First-principles data

compound & space group & system & method & result \\
\hline
Sn2ZrS4Te2 & P-3m1 & -2.25% uniaxial strain along [11-20] & HSE12s & density of states within about 0.2 eV of the Fermi level 0.201 states/eV per atom \\
ZrRh & Cmmm & - & LAK & density of states within about 0.2 eV of the Fermi level 0.816 states/eV per atom; mean Fermi velocity 4.641 10⁵ m/s \\